Computed values

r²SCAN run on Bi₂InPd₆, thin film exposing the (10-10) face, ~13 Å thick, indexed on the ordered crystal's axes, outermost Pd replaced by Zn finished: density of states within about 0.2 eV of the Fermi level = 0.350 states/eV per atom
PET-OMat-S (machine-learned potential) run on SnGe₃Se₃Te (Cm) (remark: without LO-TO splitting) finished: highest zone-center phonon = 185 cm⁻¹
r²SCAN+D3(BJ)-ATM+SOC run on AlZn₂AgLa₄ (R-3m), Si_Al defect, site fraction 1/4 finished: density of states within about 0.4 eV of the Fermi level = 0.900 states/eV per atom
HSE run on MnSbS₂Br (C2/m) finished: calculated widest gap near the Fermi level = 1.954 eV, calculated gap between filled and empty levels = 1.954 eV, largest spin moment on one atom = 4.544 μB
HSE run on (110) MnInScSe₃ surface (Cmcm), slab thickness = 3.7 Å (remark: not the ground state) finished: magnetic moment = 0.83 μB per atom
GGA-PBEsol run on MgZn3Se4 (P-43m) finished: calculated widest gap near the Fermi level = 1.474 eV, calculated gap between filled and empty levels = 1.474 eV
r²SCAN run on LuAg5 (C2/m) finished: density of states within about 0.4 eV of the Fermi level = 0.383 states/eV per atom
GGA-PBEsol run on half-Heusler IrTiAs (F-43m) finished: volume = 16.9 Å³ per atom
HSE run on (10-10) Cu₂LaMg surface (P6₃/mmc), slab thickness = 4.0 Å finished: calculated band gap = 0.00 eV
r²SCAN run on Ni₃RuSi₄ (R3), Ni_Si[0] defect (next to 5 Ni, 2 Ru and 6 Si), 32-atom host supercell, chemical potentials taken from the elemental phases finished: formation energy = -0.19 eV
r²SCAN+D3(BJ) run on V2AgGa (P21/m) finished: density of states within about 0.4 eV of the Fermi level = 0.669 states/eV per atom
HSE run on lithium tetraiodogallate (I-4), Hg_Ga defect, site fraction 1/5 finished: lattice constant a = 6.889 Å, lattice constant c = 11.03 Å, mean distance from the doped site to its 4 nearest neighbours = 2.781 Å, change in volume per atom = 1.531 %
TM run on Y3Ag2In (P4/mmm), (101) surface, 13.7 Å film finished: density of states within about 0.2 eV of the Fermi level = 0.907 states/eV per atom
WC run on TiMnSc₂O₆ (R3), Bi_Ti defect, site fraction 1/4 finished: net spin moment of the cell = 19 μB, largest spin moment on one atom = 4.312 μB
r²SCAN run on (10-10) Bi₂AuRb₂Cs₃ surface (R-3m), slab thickness = 9.1 Å finished: surface energy = 0.32 J/m²
MS-PBEl run on (001) Si₃C surface (Cmcm), slab thickness = 8.3 Å finished: density of states within about 0.2 eV of the Fermi level = 0.459 states/eV per atom
r²SCAN run on (110) NiTaTi₂ surface (P4/mmm), slab thickness = 8.4 Å finished: mean distance to the nearest neighbour = 2.519 Å, distance between the film's outermost nuclei = 6.320 Å, shortest distance between two atoms = 2.408 Å
PET-OMat-S (machine-learned potential) run on Sn₄CuCo (P4/mmm) finished: lowest optical phonon at the zone centre (negative if imaginary) = 46.03 cm⁻¹
HSE run on (10-11) SnPd₂Ti₂ surface (R-3m), slab thickness = 3.7 Å finished: calculated band gap = 0.00 eV
r²SCAN+SOC run on (11-20) Mo₂VC₂ surface (R-3m), slab thickness = 10.3 Å finished: density of states within about 0.2 eV of the Fermi level = 0.669 states/eV per atom
HSE run on (100) MnNb₈ surface (I4/mmm), slab thickness = 19.3 Å finished: density of states within about 0.2 eV of the Fermi level = 0.834 states/eV per atom
r²SCAN+SOC run on In₆Pd₆Ca (C2/m), Pd_In[0] defect (14-fold site), supercell size: 26 atoms finished: density of states within about 0.4 eV of the Fermi level = 0.442 states/eV per atom
r²SCAN run on (110) InAuMgCa surface (C2/m), slab thickness = 8.2 Å finished: mean distance to the nearest neighbour = 2.777 Å, distance between the film's outermost nuclei = 6.915 Å, shortest distance between two atoms = 2.624 Å
HSE run on HfZrTa2Ge2 (I4mm), Nb substituting for Ta, 1 in 10 finished: substitution energy = -0.20 eV